First-principles data

Ge(100)-(2×1), with one H on each dimer atom, reaction Ge-H* + Sn(NMe2)4 → Ge-Sn(NMe2)3* + HNMe2 (ligand exchange on a hydrogen-ended surface), 1.28 nm² cell | transition-state theory on HSE06-D3(BJ)//r2SCAN+rVV10 with a ωB97M-V cluster correction (remark: not checked against measurements) | log10 k<sub>ads</sub>→TS (k in s⁻¹) at 100 °C 7.4 | log10 k<sub>ads</sub>→TS (k in s⁻¹) at 200 °C 8.5 | log10 k<sub>ads</sub>→TS (k in s⁻¹) at 300 °C 9.2 | log10 k<sub>ads</sub>→TS (k in s⁻¹) at 400 °C 9.7
silanol-terminated SiO<sub>2</sub>(101) in the α-cristobalite structure, α<sub>OH</sub> = 4.9 OH/nm² (single silanols only), reaction O-AlMe2* + N2O → O-AlMe(OMe)* + N2 (oxidant's insertion; following O-H* + AlMe3 → O-AlMe2* + CH4; the grafted Al is bonded to one O and one OH of the surface), 1.63 nm² cell | transition-state theory on HSE06-D3(BJ)//r2SCAN+rVV10 (remark: not checked against measurements) | log10 k<sub>ads</sub>→TS (k in s⁻¹) at 300 °C -4.0 | log10 k<sub>ads</sub>→TS (k in s⁻¹) at 400 °C -1.4
otherwise uncovered silicon (001) surface with 2×1 periodicity, reaction SiH3* → SiH2* + H* (decomposition of an adsorbed fragment; the group's H moves to a surface Si atom that is bonded to its site, and its Si atom bonds to a surface Si atom that is bonded to its site) at neighbouring atoms of two dimers in one row (Si-SiH3 and Si-H), 2.36 nm² cell | transition-state theory on r2SCAN+rVV10 (remark: this method missed its lab check on barriers; a state with two lone dangling bonds may have a lower, spin-polarized form) | log k (base 10, s⁻¹), 400 °C 7.4 | log k (base 10, s⁻¹), 600 °C 8.5 | log k (base 10, s⁻¹), 800 °C 9.2 | log k (base 10, s⁻¹), 1000 °C 9.6
Si(001)-(2×1):H surface, apart from the reacting sites, reaction Ge2H6(g) → GeH3* + GeH3* (dissociative adsorption; GeH3 goes to the Si atom and GeH3 to the Ge atom) at the two atoms of one dimer (bare Si and bare Ge), 2.36 nm² cell | transition-state theory on ωB97M-V//r2SCAN+rVV10 (remark: r2SCAN+rVV10 missed its lab check on barriers; a lower path may exist) | log10 k<sub>ads</sub>→TS (k in s⁻¹) at 800 °C 8.5 | log10 k<sub>ads</sub>→TS (k in s⁻¹) at 1000 °C 9.1
aminated monoclinic HfO<sub>2</sub>(001) with 3.8 nm⁻² of bridging NH<sub>2</sub> and 3.8 nm⁻² of bridging OH, etch step *Hf + *NH2 + HF(g) + H2O(g) → *Hf-F + H2O(g) + NH3(g) (HF turning NH2 into NH3, with H2O as the proton's relay), 1.06 nm² cell | transition-state theory on HSE06-D3(BJ)//r2SCAN+rVV10 (remark: not checked against measurements; the products lie above the transition state; the surface is metastable, as it has a lower form) | log10 k<sub>ads</sub>→TS (s⁻¹) at 25 °C, adsorbed state as reactant 11.8
beta-Si<sub>3</sub>N<sub>4</sub> (0001) surface, 6.0 NH<sub>2</sub>/nm² + 6.0 NH/nm², reaction N-H* + BCl3 → N-BCl2* + HCl (first ligand exchange), 1.50 nm² cell | transition-state theory on rev-vdW-DF2//r2SCAN+rVV10 (remark: r2SCAN+rVV10 missed its lab check on barriers; the saddle may be that of another motion) | log10 k<sub>ads</sub>→TS (k in s⁻¹) at 100 °C 1.6 | log10 k<sub>ads</sub>→TS (k in s⁻¹) at 200 °C 4.0 | log10 k<sub>ads</sub>→TS (k in s⁻¹) at 300 °C 5.6 | log10 k<sub>ads</sub>→TS (k in s⁻¹) at 400 °C 6.7